{"compound": "reaction BOCH(CH2N(CH3)2)(CH3)* → dmap* + B* on Cu(111)", "system": "dmap: 1-dimethylamino-2-propoxide", "method": "optB88-vdW//rev-vdW-DF2", "remark": "the same calculation in rev-vdW-DF2 missed its lab check", "E_a from the adsorbed reactant [eV]": 2.76}
{"compound": "Cu2O(100) with 5.6 bridging OH per nm² (a model of copper's native oxide), carrying the product of Mo(CO)6 → Mo(CO)5* + CO", "system": "reaction Mo(CO)5* + H2 → Mo(CO)4(H2)* + CO, cell footprint 1.43 nm²", "method": "HSE06-D3(BJ)//r2SCAN+rVV10", "remark": "not checked against measurements", "reaction energy from the separated reactants to the adsorbed products [eV]": 0.98, "ΔE, separated reactants → separated products [eV]": 1.09, "gaseous product desorption energy [eV]": 0.10}
{"compound": "gaseous LaF2⁺", "system": "singlet, cation of: lanthanum difluoride", "method": "ωB97X-D3(BJ)", "Hirshfeld atomic charge of La [e]": 1.62, "q_Hirshfeld per F atom [e]": -0.31}
{"compound": "the gas-phase reaction Hf(N(CH3)2)3Cp + cyclo[CH2SiH2CH2SiH2] → Hf(CH2SiH2CH2SiH2N(CH3)2)(N(CH3)2)2Cp", "system": "second reactant: a molecular model of a carbosilane ring of two Si; surface modeled: a low-k organosilicate", "method": "ωB97X-D3(BJ)", "separation in the product of the hafnium and nitrogen atoms whose bond was cleaved [Å]": 5.11, "Hf-N Mayer BO (cleaved bond, product)": 0.00, "r_Hf–C (new bond, product geometry) [Å]": 2.26, "Mayer's bond order for the new hafnium-carbon bond in the reaction product": 0.96, "r_Si–N (new bond, product geometry) [Å]": 1.72, "Mayer's bond order for the new silicon-nitrogen bond in the reaction product": 1.10}